{"compound": "4H-SiC", "space_group": "P63mc", "system": "As on Si's site next to F on C's site, in its lowest form at each charge", "method": "HSE06", "remark": "it may have changed its form; not checked against measurements", "Fermi level above E_V at which the stable charge state changes between +1 and 0, with -2% biaxial strain in the (001) plane [eV]": 1.992, "Fermi level above E_V at which the stable charge state changes between +1 and 0, with +2% biaxial strain in the (001) plane [eV]": 2.216}